DFT results

Calculations on the reaction MoF5* + H2 → MoHF4* + HF on amorphous Ta2O5 with 4.7 OH per nm², carrying the product of O-H* + MoF6 → O-MoF5* + HF (1.27 nm² cell, gas at 10 Pa) with transition-state theory on optB88-vdW//r2SCAN+rVV10 (remark: not checked against measurements; a lower path may exist; one patch of a glass that a learned potential made; the precursor's own reaction is doubtful; the slab has a lower form) yield a common logarithm of the net per-site reaction rate in s⁻¹ at 150 °C, competition from other reactions ignored of -15.3, a common logarithm of the net per-site reaction rate in s⁻¹ at 250 °C, competition from other reactions ignored of -12.0, a common logarithm of the net per-site reaction rate in s⁻¹ at 350 °C, competition from other reactions ignored of -9.8 and a common logarithm of the net per-site reaction rate in s⁻¹ at 450 °C, competition from other reactions ignored of -8.1.

With r2SCAN with semicore states, we obtain for a Zn atom (bonded to 4 O at 1.91 to 1.98 Å) (the lower in coupling of 2 such) in amorphous In-Zn-O with In:Zn = 1:5 (quenched structure 2, no defects) (remark: such values missed their lab check; a learned potential made the glass) a ⁶⁷Zn quadrupolar coupling constant C_Q of 12.8 MHz.

With transition-state theory on optB88-vdW//r2SCAN+rVV10, we obtain for WCl5 adsorbed on a full inhibitor layer of acetic acid (bound by AcOH + OH* → C2H3O2* + H2O; 5.4 per nm²) on amorphous Al2O3 with 7.2 OH per nm² (1.11 nm² cell, gas at 10 Pa) (remark: not checked against measurements; one patch of a glass that a learned potential made; the reference layer relaxed to a lower form; the slab has a lower form; with estimated vibrations) a log10 θeq of the intact molecule at 400 °C, neglecting reactions of -4.9.

With HSE06 on r2SCAN+rVV10 cells, we obtain for amorphous SiO₂ (remark: a learned potential made the glass) a calculated band gap including tail states of 7.50 eV.

With optB88-vdW//r2SCAN+rVV10, we obtain for an inhibitor layer of methanesulfonic acid (bound by MeSO3H → CH3SO3* + ½ H2) on clean W(110) (in-plane cell area 1.48 nm²) (remark: r2SCAN+rVV10 missed its lab check on layers' densities and losses) a coverage-dependent reaction energy per added molecule (4 to 4.7 molecules per nm²) of -2.29 eV, a coverage-dependent reaction energy per added molecule (4.7 to 5.4 molecules per nm²) of -1.82 eV, a coverage-dependent reaction energy per added molecule (5.4 to 6.1 molecules per nm²) of -0.67 eV and a coverage-dependent reaction energy per added molecule (6.1 to 6.7 molecules per nm²) of 1.41 eV.

With r²SCAN, we obtain for a vacant O site near the interface of orthorhombic-phase Hf₀.₅Zr₀.₅O₂(100) on amorphous SiO₂ (5.0 Å into the amorphous SiO2 from interface 1, total charge 0, reaction: Si-Si + a free H atom → Si• + H-Si, or a bridge of H) (remark: one path at one site in one model; may include a change elsewhere in the stack; the start is hardly a minimum; only H's modes are counted; not checked against measurements) a zero-point energy correction to the forward activation energy, with hydrogen of -0.001 eV, a zero-point energy correction to the forward activation energy, with deuterium of -0.001 eV, a zero-point energy correction to the reverse barrier for hydrogen of -0.210 eV, a zero-point contribution to the barrier of the back reaction with deuterium of -0.148 eV, a zero-point vibrational energy (ZPVE) correction to the energy of reaction, with H of 0.209 eV and a zero-point energy contribution to ΔE of reaction, with deuterium of 0.148 eV.

Calculations on gaseous InMe(OMe)2 (name: dimethoxo(methyl)indium) with ωB97M-V//ωB97X-D3(BJ) yield an O 2p weight in the hole orbital created by vertical ionization of 77 %, a H 1s weight in the hole orbital created by vertical ionization of 14 %, a C 2p weight in the hole orbital created by vertical ionization of 6 % and a r_rms (ionized orbital, vertical ionization) of 2.2 Å.

Calculations on CO adsorbed on the (101̄2) facet of TaSi₂ with Si as the terminating layer with detailed balance with unit sticking on rev-vdW-DF2 (remark: this method missed its lab check on binding energies) yield a log10 k_des(200 °C) in s⁻¹ of 1.2, a log10 k_des(300 °C) in s⁻¹ of 3.7 and a log10 k_des(400 °C) in s⁻¹ of 5.4.

With r2SCAN + T-matrix and Boltzmann transport, we obtain for a substitutional B impurity at the In site (BIn) in c-indium sesquioxide (B displaced from the C2 In site (B_i–V_In-like), q = 0) (remark: this method missed its lab check) a critical defect concentration for a 10% drop in κL at 300 K of 1.7e+19 per cm³ and a critical defect concentration for a 50% drop in κL at 300 K of 3.1e+20 per cm³.

Calculations on BaIn (Cmcm) (crystal structure from r2SCAN, cell edges c, a, b in order of increasing length) with r2SCAN with spin–orbit coupling + Boltzmann transport with a constant mean free path (remark: not checked against measurements) yield a transverse Lorentz-force magnetoresistance Δρ/ρ (mean over three axes, B × MFP = 100 T nm) of 3.3 %, a transverse Lorentz-force magnetoresistance Δρ/ρ (mean over three axes, B × MFP = 1000 T nm) of 100 %, an orbital magnetoresistance with field parallel to current (average of three axes, B times mean free path = 100 T nm) of 1.2 % and an orbital magnetoresistance with field parallel to current (average of three axes, B times mean free path = 1000 T nm) of 18 %.

Calculations on Si–vacancy pair on the Os sublattice in OsSi (osmium monosilicide) (Pm3̄m) with RPBE (remark: the same calculation in r2SCAN missed its lab check on diffusion in compounds; its lowest form is 2 × Os vacancy plus Si interstitial) yield a migration energy ΔEm of 2.78 eV, an Ea of diffusion including the defect formation energy, stoichiometric compound at 300 °C of 6.10 eV, a diffusion barrier with the lowest metastable state along the pathway as the energy zero of 2.29 eV and an ETS with the unreconstructed defect as the energy zero of 2.75 eV.

Calculations on gas-phase PF₃⁺ formation via e⁻ + Ir(PF₃)₂ → Ir(PF₃) + PF₃⁺ + 2e⁻ with B2GP-PLYP-D3(BJ)//ωB97X-D3(BJ) (remark: not checked against measurements) yield a thermochemical reaction threshold ΔE(0 K) of 12.89 eV.

With transition-state theory on optB88-vdW//r2SCAN+rVV10 (no better than guessing on published processes), we obtain for the initial uptake of tetrakis(dimethylamido)titanium after the inhibitor (dimethylamino)trimethylsilane (100 Pa; a layer with a one-molecule gap in each cell wherever it stays) on bare Ru(0001) versus amorphous Si3N4 with 4.3 NH2 and 4.3 NH per nm² (precursor at 10 Pa) (remark: r2SCAN+rVV10 missed its lab check on sticking probabilities; first steps on ideal surfaces, not a film's selectivity; one patch of a glass that a learned potential made; the slab has a lower form; this approach missed its lab check on selectivity; uptake on Ru(0001) may be too high) a log10 of the Ru(0001)/Si₃N₄ uptake rate ratio at 150 °C of 1.1, a log10 of the Ru(0001)/Si₃N₄ uptake rate ratio at 250 °C of 2.4 and a log10 of the Ru(0001)/Si₃N₄ uptake rate ratio at 350 °C of 3.3.

With r2SCAN+rVV10, we obtain for bis(ethylcyclopentadienyl)ruthenium adsorbed on a full inhibitor layer of 1,2-ethanedithiol (bound by ethanedithiol → C2H5S2* + ½ H2; 3.2 per nm²) on clean Ru(0001) (in-plane cell area 1.57 nm²) (remark: not checked against measurements) a non-dissociative adsorption energy (negative if bound) of -0.79 eV.

With CCSD(T)//ωB97X-D3(BJ), we obtain for the gas-phase dissociative electron attachment e⁻ + GaH2Et → GaH2 + C2H5⁻ (remark: not checked against measurements) a thermochemical reaction threshold ΔE(0 K) of 3.27 eV.

Calculations on a 4-atom Al cluster on Si(111), with one H on each top Si atom (unreacted with the surface) with r2SCAN+rVV10 (remark: this method missed its lab check; rests on an intact structure that is metastable against reacting with the surface; the flat form may be barely stable, or a saddle; the heaped form may be barely stable, or a saddle; the flat form isn't level) yield an energy of the heaped or upright form less the flat-lying form of 0.44 eV.

Calculations on an SnS-type monolayer of SnSe (at +2% strain along the zigzag axis with the other axis held, uniform polarization reversal at fixed lattice) with r²SCAN (remark: not checked against measurements) yield a ferroelectric switching barrier of 112.21 meV per 4-atom cell.

With DFT-LDA, we obtain for a stack of α-In2Se3 (fourfold side up), α-In2Se3 (fourfold side down) and α-In2Se3 (fourfold side down) (bottom to top) in AcBbA BaAcB AbBcA stacking (bottom-up stacking notation, uppercase anions) (remark: not checked against measurements) an in-plane lattice parameter a constrained to the monolayer value of 3.982 Å.

With LAK on r2SCAN geometries, we obtain for a Zn atom (bonded to 4 O; 3.51 Å from the defect) at an O vacancy holding two H (charge +2; as one H on metal and a hydroxyl; the missing O was bonded to 4 Zn; nearest metals Zn at 2.1 Å, Zn at 2.2 Å, Zn at 2.3 Å, Zn at 2.8 Å and Zn at 3.7 Å) in amorphous Ga-Zn-O with Ga:Zn = 1:5 (remark: such values missed their lab check; a learned potential made the glass) a ⁶⁷Zn quadrupolar coupling constant C_Q of 14.6 MHz.

With HSE06 + transition-state theory with r2SCAN prefactors, we obtain for hydrogen interstitial (H_i) in amorphous In-Zn oxide with In:Zn = 2:1 (168-atom model no. 5) (remark: a learned potential made the glass; the activation energy is too high, to judge by measurements) a log10 of the defect diffusivity in cm²/s, charge +1, 100 °C of -19.4, a log10 of the defect diffusivity in cm²/s, charge +1, 200 °C of -15.5, a log10 of the defect diffusivity in cm²/s, charge +1, 300 °C of -13.0 and a log10 of the defect diffusivity in cm²/s, charge +1, 400 °C of -11.2.

With ωB97X-D3(BJ), we obtain for gaseous SnI2 (name: tin diiodide) a q_Hirshfeld(Sn) of 0.35 e and a Hirshfeld charge on each I atom of -0.17 e.

With RPBE//rev-vdW-DF2, we obtain for the Al(N(CH₃)₂)3Br surface species on the Al-terminated (110) facet of Al₃Ta (remark: the same calculation in rev-vdW-DF2 missed its lab check) a formation energy referenced to solid Al and gas-phase HBr, CH₄, NH₃ and H₂ of 4.52 eV.

Calculations on a single Mo adatom on 1 ML pseudomorphic W/Ta(110) with transition-state theory on r2SCAN+rVV10 (remark: not checked against measurements; the added element's arrangement is assumed) yield a single-path hopping rate in the most favourable direction at 25 °C of 0.00031 s⁻¹, a single-path hopping rate in the most favourable direction at 100 °C of 0.53 s⁻¹, a single-path hopping rate in the most favourable direction at 250 °C of 2500 s⁻¹ and a single-path hopping rate in the most favourable direction at 400 °C of 280000 s⁻¹.

With HSE, we obtain for the Ti interstitial (Tiᵢ) in baddeleyite-type hafnium dioxide (charge -1, spin 1/2, about C1 symmetry, nucleus: Ti with 6 O at 2.05 to 2.64 Å and 3 Hf at 2.51 to 2.79 Å, part of the defect and with the most spin) (remark: not checked against measurements) a nuclear quadrupole coupling constant CQ of ⁴⁷Ti of 60.1 MHz and an asymmetry of the EFG tensor of 0.66.